{"compound": "TaNiLaSrO6", "space_group": "Cm", "method": "a search for hops corrected in HSE06 (with a learned potential, which alone relaxed some or all structures)", "remark": "here with no correction for the supercell's size", "Em(V_O) along the lowest-barrier path (HSE06) [eV]": 0.78}
{"compound": "Cd3Zr3O", "space_group": "Fd-3m", "system": "compare: mixture", "method": "RPBE", "V0 (RPBE) [A^3/atom]": 19.28, "energy of formation E_f at the RPBE level [eV/atom]": -0.711}
{"compound": "Nb3Mo2Ru", "space_group": "P4/mmm", "system": "(001) surface", "method": "DFT (r2SCAN)", "workfunction [eV]": 3.34}
{"compound": "Zn4Au9", "space_group": "I4/m", "method": "DFT (r2SCAN)", "magnetization M [μ_B/atom]": 0.00}
{"compound": "(210)-oriented CuZrGe surface", "space_group": "Pnma", "method": "DFT (r2SCAN)", "γ_surf [J/m^2]": 1.59}
{"compound": "SnRu16Si15", "space_group": "Fm-3m", "method": "DFT (r2SCAN)", "mean atomic volume [A^3/atom]": 12.7}
{"compound": "Ba3ZnB5O14P", "space_group": "Pmn2_1", "method": "an estimate of Ce³⁺'s light (r2SCAN+U ΔSCF and a learned potential's force constants)", "predicted Stokes shift ΔS of the Ce³⁺ activator [eV]": 0.15, "estimated bandwidth of each component of the Ce³⁺ emission doublet at 300 K [meV]": 159}
{"compound": "Rb6OBr4", "space_group": "R-3c", "method": "hybrid DFT (HSE06)", "calculated smallest direct gap [eV]": 2.79}
{"compound": "CdAlSbS", "space_group": "R3m", "method": "QSGW with the vertex", "fundamental gap from vertex-corrected quasiparticle self-consistent GW [eV]": 1.41, "lowest direct QP bandgap (QSGW incl. vertex correction) [eV]": 1.41}
{"compound": "CaC2-type BaO2", "method": "DFT (r2SCAN)", "magnetization M [μ_B/atom]": 0.00}
{"compound": "(01-12)-oriented Al2NbTi3 surface", "space_group": "P-3m1", "method": "DFT (r2SCAN)", "workfunction [eV]": 3.97}
{"compound": "β-NaFeO2-type GaLiS2", "method": "r2SCAN+rVV10", "shear modulus [GPa]": 24, "E [GPa]": 62}
{"compound": "Ga2Ti3N", "space_group": "P4_132", "system": "oxygen interstitial", "method": "DFT (PBEsol)", "binding energy (BE) of one additional O atom [eV]": 2.05, "V(host + one O atom) − V(host) [Å^3]": 10.3, "difference in total cell magnetic moment (with minus without one interstitial O atom) [μB]": 0.00}
{"compound": "Zr3SrN4", "space_group": "Pm-3m", "method": "r2SCAN+rVV10", "shear modulus [GPa]": 151, "E [GPa]": 367}
{"compound": "MgCu2SiSe3S", "space_group": "Cm", "method": "r2SCANh", "magnetization M [μ_B/atom]": 0.00}
{"compound": "Co5Sc6", "space_group": "I4/mmm", "method": "r2SCAN, from the Fermi surface", "average plasma frequency [eV]": 3.64}
{"compound": "(10-11)-oriented Ga2Sr3O6 surface", "space_group": "R-3m", "method": "DFT (r2SCAN)", "γ_surf [J/m^2]": 0.94}
{"compound": "epsilon1-Cu3Ge", "method": "r2SCAN+rVV10", "bulk elastic modulus [GPa]": 151}
{"compound": "BaAs2O6", "space_group": "C2/c", "method": "DFT (r2SCAN)", "separation between the STH level and the top of the valence band [eV]": 2.42, "EST(h⁺) [eV]": 0.879}
{"compound": "PdCu2Te6", "space_group": "P2_1/c", "method": "r2SCAN+rVV10", "shear modulus [GPa]": 12, "E [GPa]": 30}
{"compound": "NdIr3", "space_group": "R-3m", "system": "(0001) surface", "method": "RPBE", "RPBE ΔE_ads(*O) [eV]": -0.91, "RPBE ΔE_ads(*N) [eV]": -0.62, "RPBE adsorption energy difference E_ads(N) − E_ads(O) [eV]": 0.291}
{"compound": "GaGeS", "space_group": "P-3m1", "method": "r2SCAN+rVV10", "bulk elastic modulus [GPa]": 42}
{"compound": "zircon-type ScAsO4", "space_group": "I4_1/amd", "method": "r2SCAN+rVV10", "bulk elastic modulus [GPa]": 168}
{"compound": "GaZn7La2", "space_group": "P-4m2", "method": "DFT (r2SCAN)", "mean atomic volume [A^3/atom]": 19.4}
{"compound": "W3V", "space_group": "Fm-3m", "method": "DFT (r2SCAN)", "calculated band gap [eV]": 0.00}
{"compound": "CuGeAsS", "space_group": "I2_12_12_1", "method": "hybrid DFT (HSE06)", "calculated band gap [eV]": 0.85}
{"compound": "Pb2La2O7", "space_group": "Fd-3m", "system": "(110) surface", "method": "DFT (r2SCAN)", "γ_surf [J/m^2]": 1.04}
{"compound": "ZrGe2", "space_group": "Cmcm", "method": "DFT (r2SCAN)", "E_f [eV/atom]": -0.63}
{"compound": "(01-12)-oriented AuBi15Lu16O48 surface", "space_group": "R3", "method": "DFT (r2SCAN)", "remark": "perhaps lowered by a distortion", "γ_surf [J/m^2]": 0.74}
{"compound": "Sn7ZnBa8O16", "space_group": "Cm", "method": "r2SCANh", "magnetization M [μ_B/atom]": 0.00}
{"compound": "SnGaZnSb3", "space_group": "C222_1", "method": "r2SCAN+rVV10", "E_f [eV/atom]": -0.12}
{"compound": "CrCuAs2S6", "space_group": "P2_1/c", "method": "r2SCAN+rVV10", "sliding energy barrier [meV/Å^2]": 2.35, "interlayer sliding barrier (at the harder gap if there are two) [meV/Å^2]": 2.35}